First-principles data

A Zn(i) center in zinc-blende aluminum phosphide (space group F-43m) (+2 charge state, 1 × 10²⁰ defects per cm³, excluding phonon scattering by free carriers) was studied in HSE06 (partly with r2SCAN force constants) + T-matrix and Boltzmann transport (remark: the same calculation in r2SCAN missed its lab check on dopants that give free carriers; the defect's scattering is probably a little low), where its κ_L reduction at 300 K equals 59 % and its increase in thermal resistivity at 300 K equals 13 m K/kW.